Task: estimate the r2SCAN+rVV10 result for cubic Rb2CaGeBr6 in Fm-3m, no. 225.
Answer: electron effective mass 0.49 m_0

Task: estimate the r2SCAN+rVV10 result for trigonal Cs3K(TeO3)2 in P-3m1, no. 164.
Answer: electron effective mass 1.50 m_0

Q: What does DFT (r2SCAN) give for orthorhombic Cs2PbO3 in Cmcm, no. 63?
A: The electron effective mass is 0.54 m_0.

Task: estimate the DFT (r2SCAN) result for rhombohedral CsNa(BF4)2 in R-3, no. 148.
Answer: electron effective mass 0.60 m_0

Task: estimate the r2SCAN+rVV10 result for trigonal Ra3PoSe2 in P-3m1, no. 164.
Answer: electron effective mass 0.42 m_0

Q: What does DFT (r2SCAN) give for trigonal CsBiMo2O8 in P-3, no. 147?
A: The electron effective mass is 3.00 m_0.

Q: What does r2SCAN+rVV10 give for orthorhombic Cr2S2ICl in Pmm2, no. 25?
A: The electron effective mass is 0.65 m_0.

Q: What does r2SCAN+rVV10 give for orthorhombic Ba2CuUS5 in Cmc2_1, no. 36?
A: The electron effective mass is 11.00 m_0.